Simulation summary

RPBE//rev-vdW-DF2 run on reaction Hdmpd* → dmpd* + H* on Ru(0001), Hdmpd: 2,4-dimethyl-1,3-pentadiene, dmpd: 2,4-dimethylpentadienyl finished: activation barrier from the adsorbed reactant = 0.53 eV, energy of the transition state relative to the gas-phase reactant = 0.15 eV
PBEsol ΔSCF on r2SCAN+rVV10 geometries run on OH-terminated α-cristobalite SiO2(101) bearing 4.9 single Si–OH groups per square nanometer, Hf atom (in C6H20HfLaN3O2; bonded to O and 3 N) of the adsorbed product of the step La-O-H* + Hf(NMe2)4 → La-O-Hf(NMe2)3* + HNMe2 (earlier: LaCp3 binds at O-H and loses Cp as CpH, then H2O replaces the grafted group's Cp with OH, releasing CpH (twice)), areal coverage of 0.61 per square nanometer (remark: its lab check passed, but had no case like this; its calibration, in a metal, may not carry over; the product may have lower forms; less sure, as electrons probably drifted into a level that the hole pulls down; less sure for a transition metal in a compound) finished: core-level Hf 4f7/2 binding energy (from the vacuum level of the adsorbate-free surface, calibrated to one measured line) = 20.31 eV
r2SCAN+rVV10//rev-vdW-DF2 run on SiF3CH3* → CH3* + SiF3* on Si-terminated C54-TiSi2(111) (remark: not checked against measurements) finished: reaction energy (each species adsorbed separately) = 0.07 eV
rev-vdW-DF2 run on the reaction iPr-dad* → CH3CH(CH3)NCHCNCH(CH3)CH3* + H* on Si-terminated NiSi2(111), iPr-dad: 1,4-diisopropyl-1,4-diazabutadiene (remark: this method missed its lab check) finished: activation barrier from the adsorbed reactant = 1.18 eV, energy of the transition state relative to the gas-phase reactant = -1.49 eV
RPBE//r2SCAN+rVV10 run on bulk solid phase of ScF3 in Pm-3m, etch reaction ScF3(s) + 3 HCl(g) → ScCl3(g) + 3 HF(g) (remark: only r2SCAN+rVV10 has a lab check's verdict) finished: overall reaction energy per atom removed = 2.99 eV
rev-vdW-DF2 run on reaction 3/4 WSi2(s) + WO2Cl2(g) → SiO2(s) + 7/4 W(s) + 1/2 SiCl4(g) (remark: this method missed its lab check, putting depositions too far uphill) finished: electronic reaction energy = -3.83 eV, reaction free energy with each gas at 1 bar (200 °C) = -3.12 eV, reaction free energy with each gas at 1 bar (300 °C) = -2.98 eV, reaction free energy with each gas at 1 bar (400 °C) = -2.85 eV
RPBE//r2SCAN+rVV10 run on otherwise H-saturated Si(001)(2×1), reaction SiCl2(g) → SiCl2* (addition to dangling bonds; the Si atom bridges the two sites) at the two atoms of one dimer (bare Si and bare Si), periodic surface cell, 2.36 nm² (remark: not checked against measurements; one of the step's bonds has already formed) finished: adsorption energy before reaction (negative if bound) = -1.31 eV
PBE0-D3(BJ) run on gaseous MoBr5 finished: shortest Mo-Br distance (centre to ligand) = 2.328 Å, longest Mo-Br distance (centre to ligand) = 2.433 Å, intrinsic atomic orbital charge on the central Mo = 0.98 e, Bader charge on the central Mo = 1.75 e
a collision-limit estimate on CCSD(T)//PBE0-D3(BJ) run on gas-phase reaction [InMe]2 → 2 InMe (remark: not checked against measurements; at the collision or kT/h limit) finished: log10 of an upper bound on the high-pressure rate constant in s⁻¹ (200 °C) = 13.0, log10 of an upper bound on the high-pressure rate constant in s⁻¹ (300 °C) = 13.1, log10 of an upper bound on the high-pressure rate constant in s⁻¹ (400 °C) = 13.1
RPBE run on tetragonal Al3Ru2 in I4/mmm, hop of a host Ru atom into an adjacent Ru vacancy, jump vector (0, -1, 0) in fractional coordinates, jump length 3.08 Å (remark: not checked against measurements) finished: energy barrier = 2.81 eV
PBE0-D3(BJ)//ωB97X-D3(BJ) run on reaction Ni(CO)2(PH3)(g) → Ni(CO)2(g) + PH3(g) (remark: not checked against measurements) finished: bond dissociation energy at 0 K = 1.19 eV
DD-PBE0 on HSE06 geometries run on orthorhombic N2OSi2 in Cmc21, (H_{i} + Al_{Si}) complex, charge +1, spin 1/2, about C1 symmetry, nucleus: Si with 1 O at 1.60 Å and 3 N at 1.70 to 1.77 Å, 1.77 Å from the atom with the most spin finished: net spin on the atom (in its Voronoi cell) = -0.006 electrons
r2SCAN+rVV10 run on perovskite SrTiO3 with 4 Ba for Sr in 8 formula units, one quasi-random cell, (111) film at +2% biaxial strain, space group Cc (remark: not checked against measurements; for one orientation of the dopants) finished: mean bond length of Sr = 2.784 Å, shortest bond of Sr = 2.645 Å, effective coordination number of Sr = 11.5, largest displacement of Sr from its ideal site = 0.17 Å, mean bond length of Ba = 2.841 Å, shortest bond of Ba = 2.751 Å
r2SCAN run on amorphous-phase Ga2O3, Ga atom (bonded to 4 O; 3.93 Å from the defect) at interstitial H (charge -1; as a hydroxyl; nearest metals Ga at 2.4 Å, Ga at 2.5 Å, Ga at 2.5 Å, Ga at 2.6 Å and Ga at 2.7 Å) (remark: such values missed their lab check; a learned potential made the glass; metals trap two of the electrons, and in HSE06 such forms are almost never as stable as charge +1; includes a lasting rearrangement of the glass) finished: quadrupole coupling C_Q of ⁷¹Ga = 17.4 MHz, field-gradient asymmetry η = 0.38
harmonic transition-state theory on RPBE//rev-vdW-DF2 run on CH2C(CH)CH* dissociation to CH2C(C)CH* + H* over the Ru/Si-terminated CsCl-type RuSi(110) slab finished: log10 of the forward rate constant in s⁻¹ (200 °C) = 7.4, log10 of the forward rate constant in s⁻¹ (300 °C) = 8.3, log10 of the forward rate constant in s⁻¹ (400 °C) = 9.1, log10 of the backward rate constant in s⁻¹ (300 °C, per site at unit coverages) = 10.5
PBEsol + Landauer transport run on hcp Ru(0001) / 2 atomic planes of bcc Mo(110) / hcp Ru(0001) junction, bottom layer first, near-coincidence cell with 15, 14 and 15 surface unit cells, strain no more than 1.8%, twist angles between neighbouring crystals' close-packed directions θ1 = 11°, θ2 = 11° (remark: the same calculation in r2SCAN missed its lab check on sharp joins of pure metals; an idealized interface) finished: specific resistance = 0.960 fΩ m², mean electron reflection probability = 61.4 %, Landauer conductance per area = 0.6395 ×10¹⁵ S/m²
r2SCAN + Landauer transport run on Σ41 (443)[1-10] symmetric tilt grain boundary in fcc Ir (remark: this method missed its lab check; a lower structure may exist) finished: specific resistance = 0.510 fΩ m², mean electron reflection probability = 49.3 %, Landauer conductance per area = 0.9671 ×10¹⁵ S/m²
r2SCAN+rVV10 run on SrTiO3 (perovskite, 8 f.u. cell, 5 Sn in place of Ti), one SQS realization, zero-stress geometry, s.g. P1 (remark: not checked against measurements; its symmetry isn't settled) finished: largest displacement of O from its ideal site = 0.47 Å
r2SCAN+rVV10 run on bilayer of α-In2Se3-type Ga2S3 (fourfold side down) on α-In2Se3-type Ga2S3 (fourfold side up) with its upper layer shifted 1/6 of the cell's long diagonal from AcBbA AbBcA stacking, sites lettered from the bottom, anions in capitals, AcBbA BcCaB is at 1/3 (remark: not checked against measurements) finished: energy relative to AcBbA BcCaB stacking = 38.64 meV per unit cell, interlayer spacing between the facing atomic planes = 3.477 Å, electrostatic potential step (vacuum above minus below) = 0.2 mV
r2SCAN run on amorphous 5:1:3 indium-gallium-zinc oxide, O atom (bonded to 2 In, 1 Ga and 1 Zn; 3.21 Å from the defect) at an O vacancy holding one H (charge +1; as H on metal; the missing O was bonded to 3 In and 1 Zn; nearest metals In at 1.9 Å, In at 2.5 Å, In at 2.5 Å, Zn at 2.6 Å and In at 3.3 Å) (remark: not checked against measurements; a learned potential made the glass; includes a lasting rearrangement of the glass; without the cell's charged background, about 0.2 eV higher per unit of positive charge; with the core hole its sign may differ) finished: initial-state O 1s binding-energy shift (relative to its element's mean in the defect-free film) = 0.16 eV, initial-state O 1s binding-energy shift (relative to the same atom without the defect) = -0.24 eV
PBE0-D3(BJ)//ωB97X-D3(BJ) run on gas-phase DEA reaction CHFClI + e⁻ → CHClI⁻ + F (remark: not checked against measurements) finished: thermochemical threshold energy at 0 K = 2.90 eV
r2SCAN on r2SCAN+rVV10 geometries run on hydrogenated a-SiC containing 42 atom % H (Si40C44H60 supercell), one CO molecule, most stable location in one simulation box, center-to-nearest-atom distance in undisturbed glass: 2.3 Å, shortest contact: C···H 2.46 Å (remark: not checked against measurements; the glass is a bond-switching model; for the intact gas, which may also react with the glass) finished: solution energy (from the free gas, negative if bound) = 0.18 eV
r2SCAN run on amorphous 4:2:3 indium-gallium-zinc oxide, Zn atom (bonded to 4 O; to 5 O without the defect; 2.22 Å from the defect) at an O vacancy (charge 0; the missing O was bonded to 2 In and 2 Zn; nearest metals In at 1.7 Å, In at 2.2 Å, Zn at 2.2 Å, Zn at 2.6 Å and In at 3.4 Å) (remark: such values missed their lab check; a learned potential made the glass; the sign means little, as η is near 1) finished: quadrupole coupling C_Q of ⁶⁷Zn = -11.1 MHz, field-gradient asymmetry η = 0.96
ωB97X-D3(BJ) run on pre-reaction complex of the gas-phase oxidative addition CoCl2 + NH3 → CoH(NH2)Cl2, spin-3/2 state finished: N-H distance (bond that the reaction breaks) = 1.02 Å, N-H Mayer bond order (bond that the reaction breaks) = 0.98, Co-N distance (bond that the reaction forms) = 2.09 Å, Co-N Mayer bond order (bond that the reaction forms) = 0.42, Co-H distance (bond that the reaction forms) = 2.62 Å, Co-H Mayer bond order (bond that the reaction forms) = 0.00
r2SCAN with semicore states run on InGaZnO4 (amorphous, quench rate = 270 K/ps), O atom (bonded to 1 In and 2 Ga at 1.82 to 2.12 Å), sample 2, generated by quenching, no defect introduced (remark: such values missed their lab check; a learned potential made the glass) finished: quadrupole coupling C_Q of ¹⁷O = 4.60 MHz
r2SCAN run on an extra Na atom in hydrogenated amorphous carbon (a-C:H) with 36% H, charge +1, mean over cells (remark: the glass is a bond-switching model) finished: Bader charge of Na (at the transition state of migration) = 0.89 e, net spin moment (at the transition state of migration) = 0 μB, distance from Na to its nearest atom (at the transition state of migration) = 2.02 Å, strain energy of the glass (at the transition state of migration) = 0.26 eV
B3LYP-D4/C-PCM run on third intermediate in the aqueous cleavage of the Si-O bond of SiF3-OSi(OH)2F (a cluster model of SiO2) by HF, 3 further explicit waters, etchant at 1 mol/L, associative path; at this point: adduct finished: Si-O distance (bond to the leaving group) = 1.909 Å
LAK on r2SCAN geometries run on non-crystalline In-Ga oxide of metal composition In:Ga = 1:1, O atom (bonded to 3 In and 1 Ga; 3.21 Å from the defect) at interstitial H (charge -1; as a hydroxyl; nearest metals Ga at 2.5 Å, In at 2.7 Å, Ga at 2.8 Å, In at 3.1 Å and Ga at 3.3 Å) (remark: such values missed their lab check; a learned potential made the glass; it may ionize in a larger cell; metals trap two of the electrons, and in HSE06 such forms are almost never as stable as charge +1; includes a lasting rearrangement of the glass; the sign means little, as η is near 1) finished: quadrupole coupling C_Q of ¹⁷O = 1.88 MHz
LAK on r2SCAN geometries run on amorphous 1:3:6 indium-gallium-zinc oxide, Zn atom (neighbours O at 1.95, 1.97, 2.03 and 2.12 Å; H at 2.11 Å; nearest metal Zn at 2.91 Å; 2.11 Å from the defect) at interstitial H (charge 0; as H on metal; nearest metals Zn at 1.8 Å, Zn at 1.8 Å, Zn at 2.1 Å, Zn at 2.4 Å and Ga at 3.0 Å) (remark: a learned potential made the glass; the structure isn't a minimum in HSE06; the isotropic part lacks core polarization; this form is never the stable one in HSE06) finished: isotropic ⁶⁷Zn hyperfine coupling = -8.9 MHz, principal ⁶⁷Zn hyperfine value (smallest in size) = -5.9 MHz, principal ⁶⁷Zn hyperfine value (middle in size) = -9.4 MHz, principal ⁶⁷Zn hyperfine value (largest in size) = -11.3 MHz
HSE06 on r2SCAN geometries run on amorphous 2:2:1 indium-gallium-zinc oxide, In atom (bonded to 6 O at 2.03 to 2.42 Å), sample 5, generated by quenching, no defect introduced (remark: such values missed their lab check, which had only other elements; a learned potential made the glass) finished: quadrupole coupling C_Q of ¹¹⁵In = -381 MHz
rev-vdW-DF2 on r2SCAN+rVV10 geometries run on hydrogenated amorphous silicon nitride (a-SiN:H, 20 at.% H, Si44N62H26 supercell), reaction Si-N + H2 → Si-H + H-N of one molecule with one Si-N bond, for cleavage of one 1.78 Å bond chosen for its low final-state energy, with attack on Si bound to 4 N and the leaving N bridging 3 Si at 124° and 124° to the cleaved bond (remark: the same calculation in r2SCAN+rVV10 missed its lab check on reaction energies; the glass is a bond-switching model) finished: reaction energy (from the free gas and the empty glass, negative if favourable) = -0.53 eV
optB88-vdW//rev-vdW-DF2 run on elementary step *Ti(N(CH3)2)4 → *Ti(N(CH3)2)3 + *N(CH3)2 over the Al-terminated Al3Ti (110) facet (remark: the same calculation in rev-vdW-DF2 missed its lab check; the barrier may be too low, as DFT didn't follow the whole path) finished: activation barrier from the adsorbed reactant = 0.45 eV, energy of the transition state relative to the gas-phase reactant = -1.21 eV